DFT results

clean Ru(0001), reaction Hf(MeCp)2Me(OMe) → C14H19HfO* + H* (by C-H scission; Hf(MeCp)2Me(OMe) = methoxo(methyl)bis(methylcyclopentadienyl)hafnium) at a full inhibitor layer of acetylacetone (enol) (bound by Hacac → C5H7O2* + ½ H2; 2.5 per nm²), 1.57 nm² cell, gas at 10 Pa; transition-state theory on r2SCAN+rVV10 (remark: not checked against measurements; assumes that the H is carried off; with estimated vibrations); log10 of the net rate per site in s⁻¹, ignoring competing reactions (150 °C): -10.8; log10 of the net rate per site in s⁻¹, ignoring competing reactions (250 °C): -9.6; log10 of the net rate per site in s⁻¹, ignoring competing reactions (350 °C): -8.7
one W atom on free-standing monolayer 1T-HfS2 with one S vacancy in the upper face, where it lands from above, in a periodic sheet of 47 atoms; HSE06+rVV10 on r2SCAN+rVV10 geometries; highest filled level relative to the vacuum (on the atom's side): -5.72 eV; lowest empty level relative to the vacuum (on the atom's side): -4.52 eV
F on O's site in a stack of monoclinic HfO2(010) between TiN(001) electrodes with 7.5 more O per nm², 10.0 Å from the electrode's outer plane at interface 1, in the monoclinic HfO2, at a site bonded to 3 Hf, 9.4×10¹³ per cm²; DFT (r2SCAN) (remark: one site in one model); charge state at the electrode's Fermi level: 1 e; number of Bader electrons that the electrode gains from the defect: 0.34; Bader charge of the F atom: -0.81 e; length of the F atom's shortest bond, to Hf: 2.16 Å
substrate-free film of 3 cation planes cut parallel to (110) from a halite-type MgO crystal (Fm-3m), bare; HSE06 on r2SCAN+rVV10 geometries (remark: not checked against measurements; the k-mesh can miss a band edge); electron affinity (from the bulk band edge, mean of both faces): -1.18 eV
H interstitial in amorphous In-Ga-O (In:Ga = 3:1), 180-atom sample no. 5; DFT (r2SCAN) (remark: a learned potential made the glass; not checked against measurements; the RPA puts such levels lower in energy; the trap may ionise in a larger cell); transition level below conduction band (+1/-1, between each charge's most stable site): -1.04 eV
gas-phase dissociative ionization e⁻ + WF5(NHtBu) → WF5 + NHtBu⁺ (rearranged) + 2 e⁻; B2GP-PLYP-D3(BJ)//ωB97X-D3(BJ) (remark: not checked against measurements); thermochemical threshold energy at 0 K: 8.40 eV
interstitial Cl in amorphous In-Ga-Zn oxide (In:Ga:Zn = 1:4:1), at a site where it rests at charge -1 as a chloride ion, with Cl bonded to In at 2.53 Å, In at 2.56 Å, Ga at 2.66 Å, Fermi level at the conduction band minimum, against ½Cl2; HSE06 (relaxed in HSE06) (remark: a learned potential made the glass; not checked against measurements; one site in one model); formation energy (charge -1): -0.77 eV
pentatitanium trisilicide (Ti5Si3) (No. 193), 0.2 at.% excess Si; PBEsol + dilute-defect thermodynamics (remark: the same calculation in r2SCAN missed its lab check on diffusion in compounds; a lower path may exist); effective activation energy at 300 °C of diffusion by the Si vacancy, formation plus migration (in the basal plane): 7.64 eV; effective activation energy at 300 °C of diffusion by the Si antisite-vacancy pair, formation plus migration (in the basal plane): 5.71 eV; effective activation energy at 300 °C of diffusion by the Ti antisite-vacancy pair, formation plus migration (in the basal plane): 10.35 eV; effective activation energy at 300 °C of diffusion by the Si interstitial, formation plus migration (in the basal plane): 4.59 eV; effective activation energy at 300 °C of diffusion by the Ti interstitial, formation plus migration (in the basal plane): 5.97 eV
single Zn adatom on the Ni(111) surface; RPBE; distance to the nearest Ni atom (at the easiest hop's saddle): 2.39 Å; height above the clean surface's outermost atom (at the easiest hop's saddle): 1.99 Å; Bader charge (at the easiest hop's saddle): 0.23 e; magnitude of its Hirshfeld spin moment (at the easiest hop's saddle): 0.00 μB
As on S's site in free-standing monolayer 1T-HfS2; r2SCAN+rVV10 (remark: not checked against measurements); formation energy when neutral (from solid As and α-S): 3.19 eV
the gas-phase dissociative electron attachment e⁻ + RuMe(CO)2 → Ru(CO)2 + CH3⁻; r2SCAN-D4//ωB97X-D3(BJ) (remark: not checked against measurements); thermochemical threshold energy at 0 K: 2.27 eV
gas-phase reaction Ti(NMe2)3(OEt) → TiH(NMe2)3 + MeCHO; r2SCAN-D4//PBE0-D3(BJ) (remark: not checked against measurements); reaction enthalpy at 298 K: 230.7 kJ/mol